Simulation summary

Formula; Case; Theory; Remark; O 1s BE shift (initial state only) vs. mean O BE of the defect-free film [eV]; O 1s binding energy shift without final-state effects, relative to the same atom in the absence of the defect [eV]
amorphous indium zinc oxide with an atomic In:Zn ratio of 2:1; "O atom (bonded to 3 In; 2.91 Å from the defect) at interstitial H (charge -1; as H on metal; nearest metals Zn at 1.7 Å, In at 1.9 Å, In at 2.7 Å, In at 3.1 Å and In at 3.2 Å)"; r²SCAN; "not checked against measurements; a learned potential made the glass; usually not the lowest form at this charge; without the cell's charged background, about 0.2 eV higher per unit of positive charge; with the core hole its sign may differ"; -0.56; -0.38